Calculated properties

Compound & Case & Method & Remark & Result \\
\hline
rock-salt MgO:Al,Li with 2 Al_Mg and 2 Li_Mg in 16 formula units & lowest-energy configuration in the search, zero-stress geometry, symmetry P4/mmm & DFT (PBEsol) & not checked against measurements & lowest non-acoustic phonon frequency at the gamma point (32-atom cell, LO-TO splitting omitted) 186 1/cm; highest optical phonon frequency at q = 0 (32-atom cell, no non-analytical correction) 623 1/cm \\
rocksalt MgO with 2 Hf_Mg and 2 V_Mg per 16 f.u. & lowest-energy configuration in the search, zero-stress geometry, symmetry C2/m & DFT (PBEsol) & not checked against measurements & lowest non-acoustic phonon frequency at the gamma point (30-atom cell, LO-TO splitting omitted) 123 1/cm; highest optical phonon frequency at q = 0 (30-atom cell, no non-analytical correction) 713 1/cm \\
perovskite SrTiO3 with 1 Nd for Sr and 1 Al for Ti in 8 formula units & one quasi-random cell, stress-free, space group P1 & DFT (PBEsol) & not checked against measurements & lowest non-acoustic phonon frequency at the gamma point (40-atom cell, LO-TO splitting omitted) 29 1/cm; highest optical phonon frequency at q = 0 (40-atom cell, no non-analytical correction) 818 1/cm \\
rutile TiO2 with 1 La for Ti and 1 Cl for O in 16 formula units & lowest arrangement found, stress-free, space group Cm & DFT (PBEsol) & not checked against measurements; the rutile cell can't hold a distortion that may lower it; its symmetry isn't settled; a negative frequency is imaginary & lowest non-acoustic phonon frequency at the gamma point (48-atom cell, LO-TO splitting omitted) -14 1/cm; highest optical phonon frequency at q = 0 (48-atom cell, no non-analytical correction) 820 1/cm \\
anatase TiO2 with 1 Zn for Ti and 2 Sb for Ti in 16 formula units & lowest arrangement found, stress-free, space group C2 & DFT (PBEsol) & not checked against measurements & lowest non-acoustic phonon frequency at the gamma point (48-atom cell, LO-TO splitting omitted) 64 1/cm; highest optical phonon frequency at q = 0 (48-atom cell, no non-analytical correction) 838 1/cm \\
(B, Ta) co-doped rutile TiO2 with 1 B and 1 Ta on Ti sites in 16 formula units & most favorable arrangement found, P1 symmetry, no external stress & DFT (PBEsol) & not checked against measurements; the rutile cell can't hold a distortion that may lower it & lowest non-acoustic phonon frequency at the gamma point (48-atom cell, LO-TO splitting omitted) 60 1/cm; highest optical phonon frequency at q = 0 (48-atom cell, no non-analytical correction) 1190 1/cm \\
perovskite CaTiO3 with 1 La and 1 Na both substituting for Ca per 8 formula units & lowest-energy ordering sampled, stress-free Pm structure & DFT (PBEsol) & not checked against measurements & lowest non-acoustic phonon frequency at the gamma point (40-atom cell, LO-TO splitting omitted) 64 1/cm; highest optical phonon frequency at q = 0 (40-atom cell, no non-analytical correction) 804 1/cm \\
(001)-oriented BaTiO3/BaZrO3 perovskite superlattice & 2 and 2 cation planes in turn, stress-free, space group Pnc2 & DFT (PBEsol) & not checked against measurements & lowest non-acoustic phonon frequency at the gamma point (40-atom cell, LO-TO splitting omitted) 65 1/cm; highest optical phonon frequency at q = 0 (40-atom cell, no non-analytical correction) 804 1/cm \\
TiO2 in the rutile structure with Sr on 1 of the Ti sites and 1 O site left vacant in 12 formula units & most favorable arrangement found, P1 symmetry, no external stress & DFT (PBEsol) & not checked against measurements; the rutile cell is probably only metastable; the rutile cell is partly reconstructed; the rutile cell can't hold a distortion that may lower it & lowest non-acoustic phonon frequency at the gamma point (35-atom cell, LO-TO splitting omitted) 69 1/cm; highest optical phonon frequency at q = 0 (35-atom cell, no non-analytical correction) 871 1/cm \\
rock-salt SrO with 2 Ba for Sr in 16 formula units & one quasi-random cell, stress-free, space group Fmmm & DFT (PBEsol) & not checked against measurements & lowest non-acoustic phonon frequency at the gamma point (32-atom cell, LO-TO splitting omitted) 85 1/cm; highest optical phonon frequency at q = 0 (32-atom cell, no non-analytical correction) 422 1/cm \\
(001)-oriented SrTiO3/LaScO3 perovskite superlattice & Pc phase at zero stress, repeating sequence of 1 and 1 cation layers & DFT (PBEsol) & not checked against measurements & lowest non-acoustic phonon frequency at the gamma point (40-atom cell, LO-TO splitting omitted) 61 1/cm; highest optical phonon frequency at q = 0 (40-atom cell, no non-analytical correction) 756 1/cm \\
rutile-structured TiO2 with 1 neodymium substituted for titanium and 1 interstitially incorporated hydrogen per 16 formula units & most favorable arrangement found, P1 symmetry, no external stress & DFT (PBEsol) & not checked against measurements; the rutile cell is partly reconstructed; the rutile cell can't hold a distortion that may lower it & lowest non-acoustic phonon frequency at the gamma point (49-atom cell, LO-TO splitting omitted) 46 1/cm; highest optical phonon frequency at q = 0 (49-atom cell, no non-analytical correction) 3114 1/cm \\